Calculated properties

compound & space group & functional & total magnetic moment per atom [μ_B/atom] \\
\hline
Ti2Cu3 & P4/nmm, No. 129 & DFT-PBEsol & 0.06 \\